rSCAN run on ZnPdCuMg in F-43m finished: enthalpy of formation = -0.37 eV per atom
DFT (r2SCAN) run on Zn5MoSc2 in I4mm finished: enthalpy of formation = -0.15 eV per atom
PET-OMAD-S+D3(BJ) (machine-learned potential) run on half-Heusler HfRhAs in F-43m finished: enthalpy of formation = -0.96 eV per atom
DFT (r2SCAN) run on MoInO4F in C2/m finished: enthalpy of formation = -2.18 eV per atom
DFT (PBEsol) run on Ca4H6BrCl in C2/m (remark: doubtful: it relaxed to a cell whose proportions differ from the given one's by over 8%) finished: enthalpy of formation = -1.07 eV per atom
DFT (r2SCAN) run on stannite CdCu2SiTe4 finished: enthalpy of formation = -0.23 eV per atom
hybrid DFT (HSE06) run on Zn5CdS4Se2 in P3m1 finished: enthalpy of formation = -0.89 eV per atom
RPA@r2SCAN run on LiHfIrSn in F-43m finished: enthalpy of formation = -0.81 eV per atom